Compound & Space group & Theory & Remark & Result \\
\hline
trigonal Si$_{3}$N$_{4}$ (10-10) contacted by cubic CoSi$_{2}$ (111) & - & r2SCAN+rVV10 with HSE06 band edges & this method failed a lab check: a barrier's change between two metals on one substrate & n-type Schottky barrier 3.68 eV; p-type Schottky barrier 2.46 eV \\
Fm-3m Pt(111) on Pm-3m TaIr3(111) & - & r2SCAN+rVV10 & - & ideal work of separation (W$_{sep}$) 5.20 J m-2; shortest nearest-neighbour distance across the interface 2.73 angstrom; contact potential difference (CPD) 0.453 eV \\
BiOCl monolayer supported on HfN (100) & - & r2SCAN+rVV10 & - & rigid work of separation 1.07 J m-2; sheet-to-surface distance 2.70 angstrom; work function Φ of the contact 2.25 eV; vacuum level shift on adding the 2D layer 1.65 eV \\
Bi on Si(001) & - & r²SCAN & - & interface energy per unit area 0.647 J m-2 \\
hexagonal Co (0001)/trigonal Ge$_{2}$Sb$_{2}$Te$_{5}$ (0001) interface & - & r2SCAN+rVV10 & - & shortest nearest-neighbour distance across the interface 2.64 angstrom; interfacial dipole 0.883 eV \\
monoclinic Ga$_{2}$O$_{3}$ (100)/cubic CaSe (100) interface & - & r2SCAN+rVV10 & - & ideal work of separation (W$_{sep}$) 0.432 J m-2; shortest nearest-neighbour distance across the interface 2.79 angstrom; interfacial dipole -0.132 eV \\
Fm-3m Pt(100) on P21/c NdCuS2(011) & - & r2SCAN+rVV10 & this method failed a lab check: work of separation & ideal work of separation (W$_{sep}$) 2.30 J m-2 \\
In2AlP3 & Imm2 & HSE & - & minimum vertical separation between the two lowest conduction bands near the CBM (HSE06, up to 5 eV) 0.51 eV \\
C2/c Y2SiO5(10-1) on P42/mnm SnO2(110) & - & r2SCAN+rVV10 & - & ideal work of separation (W$_{sep}$) 1.41 J m-2; shortest nearest-neighbour distance across the interface 2.02 angstrom; interfacial dipole -0.914 eV \\
orthorhombic Ag$_{2}$SO$_{4}$ (011)/palmierite-type Ba$_{3}$V$_{2}$O$_{8}$ (01-12) interface, lattice match 2 & - & r2SCAN+rVV10 & - & ideal work of separation (W$_{sep}$) 1.07 J m-2; shortest nearest-neighbour distance across the interface 2.09 angstrom; interfacial dipole 1.52 eV \\
hexagonal V$_{2}$AlC (0001)/trigonal BaMg$_{2}$Sb$_{2}$ (0001) interface, lattice match 2 & - & r2SCAN+rVV10 & this method failed a lab check: work of separation & ideal work of separation (W$_{sep}$) 2.16 J m-2 \\
Fm-3m PbTe(111) on Fm-3m PbF2(111), fit 3 & - & r2SCAN+rVV10 with HSE06 band edges & - & VBO (film relative to the substrate) 3.29 eV; CBO (film relative to the substrate) -1.75 eV \\
TaN (10-11) (P-6m2)/orthorhombic CuSbS$_{2}$ (001) interface & - & r2SCAN+rVV10 & this method failed a lab check: work of separation & ideal work of separation (W$_{sep}$) 3.39 J m-2 \\
SnGa$_{4}$O$_{8}$ & No. 12 & HSE & - & electron Fermi-surface complexity factor calculated with the HSE06 hybrid functional 1; minimum eigenvalue of the electron effective mass tensor at the HSE06 level 0.27 m0; largest principal electron effective mass (HSE06) 0.32 m0; min[E$_{CB2}$(k) − E$_{CB1}$(k)] for k near the CBM (HSE06) 2.95 eV; assured electron complexity factor (HSE06) 1; assured conduction-band density of states effective mass at the HSE06 level 0.29 m0 \\
Y$_{2}$Ge$_{2}$O$_{7}$ & No. 14 & r²SCAN & - & ΔE$_{f}$ -2.8 eV atom⁻¹ \\
rhombohedral Bi$_{2}$Te$_{2}$S (0001) deposited on hexagonal CdS (0001)A & - & r2SCAN+rVV10 with HSE06 band edges & - & VBO (film relative to the substrate) 1.06 eV; CBO (film relative to the substrate) -0.898 eV \\